First-principles data

formula & space group & case & functional & remark & result \\
\hline
calcium fluoride & Fm$\bar{3}$m, cubic & Ca vacancy defect ($\mathrm{v_{Ca}}$), charge -2, atom: F with 3 Ca at 2.25 Å, 2.6 Å from the defect & r²SCAN ΔSCF & such values missed their lab check, which had only other elements & F 1s binding energy shift with respect to the pristine bulk -1.63 eV; F 1s initial-state CLS vs. defect-free bulk -1.67 eV; final-state contribution to the F 1s core-level shift relative to the perfect crystal 0.04 eV \\
isolated W atom on suspended single-layer h-BN containing a V_B, strained 2% biaxially in tension & - & - & rev-vdW-DF2 on r²SCAN+rVV10 geometries & not checked against measurements; assumes that the spin changes freely; leaving the opening costs more & penetration barrier through the sheet from the landing site 0.91 eV \\
amorphous SiO2 with 4.1 OH per nm² & - & reaction O-H* + Ru(EtCp)(dmpd) → O-Ru(EtCp)* + Hdmpd (Ru(EtCp)(dmpd) = (2,4-dimethylpentadienyl)(ethylcyclopentadienyl)ruthenium) at a full inhibitor layer of trimethoxy(propyl)silane (bound by Si(nPr)(OMe)3 + H* → SiC5H13O2* + CH4O; 2.8 per nm²), less one molecule per cell,, 1.45 nm² cell & r²SCAN+rVV10 & one patch of a glass that a learned potential made; the slab has a lower form & QTAIM charge of the reacting O atom at the transition state -1.53 e; QTAIM charge of the reacting H atom at the transition state 0.32 e; QTAIM charge of the reacting Ru atom at the transition state 0.76 e; QTAIM charge of the reacting C atom at the transition state -0.18 e \\
Co(iPr-dad)2 adsorbed on Si-terminated CoSi2(111) precovered with 4.0 I per nm² & - & 1.49 nm² cell, iPr-dad: 1,4-diisopropyl-1,4-diazabutadiene & rev-vdW-DF2 & - & net QTAIM charge on the adsorbate 0.35 e; adsorption-induced work function shift Δφ -1.00 eV; highest harmonic vibrational frequency of the adsorbate 3108 1/cm \\
amorphous Ga-Zn oxide (Ga:Zn = 5:1) & - & O atom (bonded to 2 Ga and 1 Zn at 1.83 to 1.99 Å) (the lower in coupling of 2 such), defect-free, quenched sample 2 & r²SCAN with semicore states & such values missed their lab check; a learned potential made the glass & ¹⁷O quadrupole coupling C_Q (eQV_zz/h) 4.31 MHz \\
gaseous MoH(OSiH3)Cp2 & - & - & ωB97X-D3(BJ) & - & μ$_{tot}$ 4.59 D \\
bixbyite In2O3 & Ia-3 & N on O's site next to a vacancy of O, charge +1, C1 symmetry & HSE06 at r²SCAN's lattice & - & average N–In bond length over 3 bonds to the defect N 2.125 angstrom \\
free-standing ZrO$_2$ slab (parent phase: monoclinic P21/c, orientation: (111), cation layers: 5) & - & HF adsorbed on both faces, 1 per 49 Å² on each & r²SCAN+rVV10 & not checked against measurements & average cation–F bond length for surface F coordinated to 1 cation 1.98 angstrom; average net Bader charge of F with 1 cation neighbor at the surface -0.74 e; mean surface M–(μ_2-O) bond distance 2.02 angstrom; mean Bader charge q$_B$ of μ_2-O at the surface -1.28 e; mean surface M–(μ_3-O) bond distance 2.15 angstrom; mean Bader charge q$_B$ of μ_3-O at the surface -1.32 e \\
reaction BH$_3$* + Cl* → BH$_2$* + HCl* on Rh(111) precovered with 6.0 Cl per nm² & - & A = 1.01 nm² & harmonic transition-state theory on r²SCAN+rVV10//rev-vdW-DF2 & the same calculation in rev-vdW-DF2 missed its lab check on clean surfaces' barriers; the barrier may be too high, as the path starts above the reactants' lowest state; the layer rearranges into a higher form than its reference, and a lower one may exist; only an estimate, as no saddle converged; the slab's lower magnetic state isn't used & 200 °C forward rate constant per site at unit coverages, log10(k/s⁻¹) 0.6; 300 °C forward rate constant per site at unit coverages, log10(k/s⁻¹) 2.8; 400 °C forward rate constant per site at unit coverages, log10(k/s⁻¹) 4.3; log10 of the reverse reaction rate per site in s⁻¹ at unit coverages and 300 °C 5.0 \\
silicon nitride & - & N primary knock-on atom (PKA), β-Si$_3$N$_4$ lattice, site on a triad axis, 3-fold coordinated by Si, cell size 182 atoms, temperature 0 K, recoil misaligned from [$\bar{1}$010] by ca. 3° and aimed 50° off a bonded neighbour, Si atom at a lateral offset of 1.3 Å and a forward distance of 1.1 Å & r²SCAN molecular dynamics & not checked against measurements; the damage lies in a narrow window, as a stronger kick left none; from the kinematics of one head-on collision with a free atom & threshold H ion energy for any lasting displacement damage 54.7 eV; threshold He ion energy for any lasting displacement damage 19.8 eV; threshold B ion energy for any lasting displacement damage 13.9 eV; threshold F ion energy for any lasting displacement damage 14.0 eV; threshold Ar ion energy for any lasting displacement damage 17.8 eV; threshold As ion energy for any lasting displacement damage 25.8 eV \\
h-BN & P63/mmc & Au on B's site & r²SCAN+rVV10 & - & nearest-neighbour distance d$_{NN}$ of Au (neighbour: N), charge +1 1.97 angstrom; displacement of Au from the lattice site in charge state +1 1.34 angstrom; nearest-neighbour distance d$_{NN}$ of Au (neighbour: N), charge 0 2.05 angstrom; displacement of Au from the lattice site in charge state 0 1.33 angstrom; nearest-neighbour distance d$_{NN}$ of Au (neighbour: N), charge -1 2.16 angstrom; displacement of Au from the lattice site in charge state -1 1.32 angstrom \\
aqueous-phase scission of the tin–oxygen bond in Sn(OH)$_3$-OSn(OH)$_3$ (a molecular model for SnO$_2$) by the F⁻ ion & - & 1 further explicit water, etchant at 1 mol/L, a path on which the metal first binds the new group & r²SCAN-D4/SMD//B3LYP-D4 & this method missed its lab check; in ωB97M-V/SMD it lies below a neighboring minimum, so is no barrier from that side; includes the metal's uptake of water; the metal may hold too few waters; with so few waters the separated reactants lie too high, so the etchant seems too reactive; forms with a further bridge, which can be much lower, were left out & Gibbs free energy of the first transition state (Sn-F bond formation and H transfer) relative to the separated reactants at 25 °C -66.0 kJ/mol \\
gaseous Ge(allyl)2 & - & - & PBE0-D3(BJ) & - & molecular dipole 0.66 D; HOMO level -6.04 eV; calculated E$_{LUMO}$ − E$_{HOMO}$ 5.53 eV; zero-point vibrational correction 369.5 kJ/mol; S°(298 K) 387 J/(mol K); harmonic IR peak position of the most intense band 1696 1/cm \\
Si(110), with one H on each top Si atom & - & reaction Si-H* + BCl3 → Si-BCl2* + HCl, 1.25 nm² cell, gas at 10 Pa & transition-state theory on rev-vdW-DF2//r²SCAN+rVV10 & this method missed its lab check on sticking probabilities; with estimated vibrations & lg(k/s⁻¹) for the reaction starting from the adsorbed state, 250 °C -5.7 \\
an isolated pair of neutral Tc atoms & - & lowest electronic state found, head-on collision, by centre-of-mass energy & scalar-relativistic CCSD(T) & not checked against measurements; less sure, as one determinant describes the pair poorly & turning-point distance for a collision energy of 3 eV 1.581 angstrom; turning-point distance for a collision energy of 10 eV 1.476 angstrom \\
gaseous SeH(OMe) & - & name: hydrido(methoxo)selenium & binary-encounter-Bethe (BEB) theory on Hartree-Fock orbitals with an ωB97M-V threshold & not checked against measurements & Maxwellian electron-impact ionization rate coefficient at T$_e$ = 2 eV 3e-16 m³/s; Maxwellian electron-impact ionization rate coefficient at T$_e$ = 3 eV 2.1e-15 m³/s; Maxwellian electron-impact ionization rate coefficient at T$_e$ = 5 eV 1.2e-14 m³/s; Maxwellian electron-impact ionization rate coefficient at T$_e$ = 10 eV 6.1e-14 m³/s \\
β-Ga2O3 & C2/m & Cu on Ga's site, octahedral Ga site, neutral, 2 unpaired electrons, 1e20 defects/cm³, axes b < c < a & PBEsol (partly with r²SCAN force constants) + T-matrix and Boltzmann transport & the same calculation in r2SCAN missed its lab check; leaves out scattering by the defect's spin or reorientation & κ$_{ph}$ (∥ a, 300 K) 12.4 W/mK; lattice thermal conductivity along the b axis at 300 K 20.8 W/mK; κ$_{ph}$ (⊥ ab, T = 300 K) 16.3 W/mK \\
gaseous AlMe2(iBu) & - & name: isobutyldimethylaluminium & binary-encounter-Bethe (BEB) theory on Hartree-Fock orbitals with an ωB97M-V threshold & not checked against measurements & peak electron-impact total ionization cross section (TICS) 19.9 Å²; electron energy at which the ionization cross section peaks 71 eV \\
amorphous In-Ga-Zn-O (In:Ga:Zn = 1:3:2) & - & O atom (bonded to 2 Ga and 1 Zn; 2.69 Å from the defect) at an O vacancy holding one H (charge -1; as H on metal; the missing O was bonded to 1 In and 3 Ga; nearest metals Ga at 1.8 Å, Ga at 2.2 Å, In at 2.2 Å, Ga at 2.4 Å and Ga at 3.0 Å) & r²SCAN & such values missed their lab check; a learned potential made the glass; metals trap two of the electrons, and in HSE06 such forms are almost never as stable as charge +1; includes a lasting rearrangement of the glass & ¹⁷O quadrupole coupling C_Q (eQV_zz/h) 4.53 MHz; electric-field-gradient (EFG) asymmetry η 0.64 \\
the Al vacancy on fcc Al(210) & - & in a larger cell of 180 sites, ideal cut & r²SCAN & not checked against measurements; this ideal face wouldn't be stable in equilibrium & formation energy E$_f$, bulk reference -0.03 eV \\
the reaction SiFCH3* → SiCH3* + F* on Mo(110) & - & - & RPBE//rev-vdW-DF2 & - & transition-state energy relative to the adsorbed reactant 0.10 eV \\
TiC & Fm-3m & randomly placed H atoms on C sites, 12.0 per 100 lattice sites, or 24% of the C sites & r²SCAN on PBEsol geometries & - & density of states at the Fermi level 0.33 states/(eV atom) \\
Si0.5Ge0.5(100)-(2×1), with one H on each dimer atom, after replacing 3.3 H per nm² by Cl & - & reaction H(surface) + 1/2 Cl2(g) → Cl(surface) + 1/2 H2(g), 1.23 nm² cell & rev-vdW-DF2//r²SCAN+rVV10 & r2SCAN+rVV10 missed its lab check on metals; one random arrangement of the alloy & mean energy of reaction for building up this coverage from zero -1.71 eV \\
gaseous BCl2(NSi2H6) & - & name: dichloro(disilylamino)borane & CCSD(T)//ωB97X-D3(BJ) & - & VIE 10.62 eV \\
gaseous InF3(py) & - & name: trifluoro(pyridine)indium & B2GP-PLYP-D3(BJ)//ωB97X-D3(BJ) & not checked against measurements & VIE 11.11 eV; adiabatic ionization energy (cation is a weakly bound complex of fragments) 10.50 eV; VEA 0.63 eV; adiabatic EA 1.20 eV; vertical detachment energy (VDE) of the anion 1.56 eV \\
gas-phase reaction e + B(SiH$_3$) → B⁺ + SiH$_3$ + 2e & - & - & CCSD(T)//ωB97X-D3(BJ) & not checked against measurements; a structure keeps a stray imaginary mode & thermochemical threshold at 0 K 10.76 eV \\
SnS-structured monolayer GeSe & - & under -2% uniaxial strain along the zigzag direction, armchair lattice constant fixed, relaxed from a polar initial structure & r²SCAN & not checked against measurements & valence band maximum with respect to the top-surface vacuum level -5.064 eV; E$_C$ − E$_{vac}$,top -3.407 eV \\
O vacancy near the SiO$_2$/4H-SiC(11$\bar{2}$0) interface & - & d = 4.7 Å from interface 2 into a-SiO$_2$, local coordination 2 × Si & HSE06 & one site in one model & spin-only total magnetic moment of the supercell, charge state 0 0.00 Bohr magnetons; d$_{min}$(Si–Si) across the vacancy, q = 0 2.43 angstrom \\
WBr4 adsorbate on W(110) & - & - & detailed balance with unit sticking on rev-vdW-DF2 & this method missed its lab check on binding energies; some starts fell apart, so it may be short-lived & log10 k$_{des}$ (s⁻¹) at 200 °C -43.3; log10 k$_{des}$ (s⁻¹) at 300 °C -32.6; log10 k$_{des}$ (s⁻¹) at 400 °C -25.1 \\
cubic BAs & F-43m & W on B's site & r²SCAN & - & nearest-neighbour distance d$_{NN}$ of W (neighbour: B), charge -2 2.12 angstrom; displacement of W from the lattice site in charge state -2 2.07 angstrom \\
Si$_{32}$P$_4$O$_{74}$ supercell representing PSG with Si/P = 8 & - & one Kr atom, at the bottleneck of one simulation cell, centered 2.84 Å from the nearest atom of the unperturbed glass, shortest guest–host contact Kr···O 3.00 Å & r²SCAN+rVV10 & not checked against measurements; the glass is a bond-switching model; bonds of the glass change; the gas only turns or shifts at the saddle; counted from a lower form of the glass & activation energy of permeability (peak of the lowest-barrier path across the glass, gas-phase reference) 1.44 eV; bottleneck energy of the easiest diffusion path through the glass, relative to the most stable site 1.67 eV; zero-point energy (ZPE) correction to the energy barrier for permeation 0.01 eV \\
the reaction Ti(N(CH3)2)2(Cp)* → Ti(N(CH3)2)2* + (Cp)* on Si-terminated TiSi(210) (axes b < c < a) & - & - & rev-vdW-DF2 & the saddle has no imaginary mode on a rigid slab; the surface itself rearranges; DFT didn't follow the whole path & length of the breaking Ti-C bond in the transition state 2.91 angstrom; net Bader charge of the adsorbate at the transition state -0.20 e; ZPE correction to the forward barrier -0.08 eV \\